CuHgPCl [Cmmm] / r²SCAN+rVV10 / formation energy: -0.3 eV per atom